Calculated properties

Calculations on the (Sn$_{\mathrm{Ga}}$ + C$_{\mathrm{O}}$) complex in beta-gallia (charge 0, spin 1/2, on the Ga site with 6 O at a mean 2.00 Å and the O site with 3 Ga at a mean 1.87 Å, about Cs symmetry, nucleus: O with 4 Ga at 1.89 to 2.09 Å, 2.98 Å from the atom with the most spin, mean of 2 alike) with r2SCAN on HSE06 geometries (remark: this charge is never the stable one) yield an electric quadrupole interaction constant eQV_zz/h of O-17 of -1.57 MHz and a spin density integrated over the atom's Voronoi cell of 0.007 electrons. With r2SCAN on HSE06 geometries, we obtain for the (V$_{\mathrm{La}}$ + Si$_{\mathrm{La}}$) complex in A-lanthanum(III) oxide (charge -1, spin 1/2, about C1 symmetry, nucleus: O with 1 O at 2.40 Å and 4 La at 2.48 to 3.04 Å, with the most spin) (remark: this charge is never the stable one) an electric quadrupole interaction constant eQV_zz/h of O-17 of -12.0 MHz and a spin density integrated over the atom's Voronoi cell of 0.705 electrons. With HSE06, we obtain for Hg$_{\mathrm{Sn}}$ in cassiterite (stannic oxide) (charge +1, spin 1/2, about C2h symmetry, nucleus: O with 1 Hg at 2.05 Å and 2 Sn at 2.09 to 2.13 Å, 2.65 Å from the atom with the most spin, mean of 2 alike) (remark: the sign means little, as η is near 1) an electric quadrupole interaction constant eQV_zz/h of O-17 of -11.0 MHz and a quadrupolar asymmetry parameter η$_Q$ of 0.93. Calculations on the (Ca$_{\mathrm{Al}}$ + C$_{\mathrm{O}}$) complex in alpha-aluminium oxide (R$\bar{3}$c, #167) (charge -1, spin 1, about C1 symmetry, nucleus: O with 3 Al at 1.81 to 1.98 Å and 1 Ca at 2.27 Å, 2.71 Å from the atom with the most spin) with r2SCAN on HSE06 geometries yield an electric quadrupole interaction constant eQV_zz/h of O-17 of 3.03 MHz and a spin density integrated over the atom's Voronoi cell of 0.051 electrons. With DD-PBE0 on HSE06 geometries, we obtain for the (Ca$_{\mathrm{Hf}}$ + C$_{\mathrm{O}}$) complex in m-hafnium dioxide (charge -1, spin 1/2, on the O site with 3 Hf at a mean 2.08 Å, about C1 symmetry, nucleus: O with 3 Hf at 2.05 to 2.09 Å, 2.76 Å from the atom with the most spin) (remark: the sign means little, as η is near 1) an electric quadrupole interaction constant eQV_zz/h of O-17 of -0.88 MHz. Calculations on P on Si's site next to Y on Hf's site in HfSiO4 (I41/amd) (charge +1, spin 1/2, about Cs symmetry, nucleus: O with 1 Si at 1.63 Å and 2 Hf at 2.13 to 2.26 Å, 2.7 Å from the atom with the most spin, mean of 2 alike) with r2SCAN on HSE06 geometries yield an electric quadrupole interaction constant eQV_zz/h of O-17 of -2.36 MHz and a spin density integrated over the atom's Voronoi cell of 0.052 electrons. With DD-PBE0 on HSE06 geometries, we obtain for the (O$_{\mathrm{i}}$ + Ga$_{\mathrm{In}}$) complex in bixbyite indium sesquioxide (Ia$\bar{3}$, #206) (charge +1, spin 1/2, on the In site with 6 O at a mean 2.19 Å, about C1 symmetry, nucleus: O with 1 Ga at 1.96 Å and 3 In at 2.18 to 2.29 Å, 2.57 Å from the atom with the most spin) (remark: the sign means little, as η is near 1) an electric quadrupole interaction constant eQV_zz/h of O-17 of 2.14 MHz. With DD-PBE0 on HSE06 geometries, we obtain for a vacancy of O next to a vacancy of O in ZrSiO4 (I41/amd) (charge -1, spin 1/2, about C2 symmetry, nucleus: O with 1 Si at 1.63 Å and 2 Zr at 2.14 to 2.27 Å, 4.03 Å from the atom with the most spin, mean of 2 alike) (remark: this charge is never the stable one; the sign means little, as η is near 1) an electric quadrupole interaction constant eQV_zz/h of O-17 of -2.70 MHz. With r2SCAN on HSE06 geometries, we obtain for Y on Zr's site next to interstitial H in HfZrO4 (Pc) (polar orthorhombic phase, Hf and Zr in alternate (001) planes, charge +1, spin 1/2, about C1 symmetry, nucleus: O with 2 Hf at 2.10 to 2.15 Å, 1 O at 2.34 Å and 1 Y at 2.40 Å, with the most spin) (remark: a lower, rearranged state exists) an electric quadrupole interaction constant eQV_zz/h of O-17 of -8.70 MHz and a spin density integrated over the atom's Voronoi cell of 0.536 electrons. Calculations on the (F$_{\mathrm{i}}$ + Al$_{\mathrm{Zr}}$) complex in monoclinic zirconium oxide (charge -1, spin 1/2, about C1 symmetry, nucleus: O with 3 Zr at 2.05 to 2.11 Å, 4.6 Å from the atom with the most spin) with r2SCAN on HSE06 geometries (remark: this charge is never the stable one) yield an electric quadrupole interaction constant eQV_zz/h of O-17 of -0.67 MHz and a spin density integrated over the atom's Voronoi cell of 0.022 electrons. With r2SCAN on HSE06 geometries, we obtain for the (V$_{\mathrm{Mg}}$ + N$_{\mathrm{O}}$) complex in magnesia (charge -1, spin 1, about C2v symmetry, nucleus: O with 6 Mg at 2.08 to 2.14 Å, 2.93 Å from the atom with the most spin, mean of 2 alike) an electric quadrupole interaction constant eQV_zz/h of O-17 of -0.99 MHz and a spin density integrated over the atom's Voronoi cell of 0.051 electrons. Calculations on Ag on Zn's site next to Sn on Zn's site in wurtzite ZnO (P63mc) (charge +2, spin 1/2, about C1 symmetry, nucleus: O with 2 Zn at 1.95 to 1.99 Å, 1 Ag at 2.08 Å and 1 Sn at 2.15 Å, 2.08 Å from the atom with the most spin) with r2SCAN on HSE06 geometries yield an electric quadrupole interaction constant eQV_zz/h of O-17 of -0.74 MHz and a spin density integrated over the atom's Voronoi cell of 0.085 electrons. With r2SCAN on HSE06 geometries, we obtain for the (F$_{\mathrm{O}}$ + F$_{\mathrm{O}}$) complex in quartz-type germanium oxide (charge -1, spin 1/2, about C1 symmetry, nucleus: O with 2 Ge at 1.72 to 1.82 Å, 1.82 Å from the atom with the most spin, the higher in isotropic coupling's size of 2 such) (remark: this charge is never the stable one) an electric quadrupole interaction constant eQV_zz/h of O-17 of -7.45 MHz and a spin density integrated over the atom's Voronoi cell of 0.054 electrons. With r2SCAN on HSE06 geometries, we obtain for the (S$_{\mathrm{O}}$ + B$_{\mathrm{Si}}$) complex in alpha-quartz silicon dioxide (charge 0, spin 1/2, about C1 symmetry, nucleus: O with 2 Si at 1.61 Å, 3.19 Å from the atom with the most spin) an electric quadrupole interaction constant eQV_zz/h of O-17 of -5.26 MHz and a spin density integrated over the atom's Voronoi cell of 0.017 electrons. With r2SCAN on HSE06 geometries, we obtain for Rh$_{\mathrm{Ti}}$ in rutile titania (charge 0, spin 1/2, about C2h symmetry, nucleus: O with 2 Ti at 1.93 to 1.98 Å and 1 Rh at 1.98 Å, 1.98 Å from the atom with the most spin, mean of 2 alike) an electric quadrupole interaction constant eQV_zz/h of O-17 of -4.69 MHz and a spin density integrated over the atom's Voronoi cell of 0.053 electrons. With r2SCAN on HSE06 geometries, we obtain for the (O$_{\mathrm{N}}$ + O$_{\mathrm{N}}$) complex in h-boron nitride (at the measured lattice, charge -1, spin 1/2, about C1 symmetry, nucleus: O with 2 B at 1.37 Å, part of the defect, 2.56 Å from the atom with the most spin) (remark: the sign means little, as η is near 1) an electric quadrupole interaction constant eQV_zz/h of O-17 of -5.27 MHz.